Calculated properties

r²SCAN+rVV10 gives SbS2 (C2/m, #12) a density of 4.08 g/cm³ and a cohesive energy of 3.21 eV/atom. r²SCAN predicts that Ni3Pd3SnTe2 (I4mm) has a density of 9.25 g/cm³, an energy above competing phases of 60 meV/atom, a cohesive energy of 4.04 eV/atom and a states at Fermi level of 0.51 per eV per atom. r²SCAN gives W2ReB2C2 (P63mc, #186) a density of 14.43 g/cm³, an energy above competing phases of 69 meV/atom, a cohesive energy of 7.53 eV/atom and a states at Fermi level of 0.26 per eV per atom. r²SCAN gives KNbB2O6 (Pmn21, #31) a density of 3.06 g/cm³, an energy above competing phases of 10 meV/atom and a cohesive energy of 6.37 eV/atom.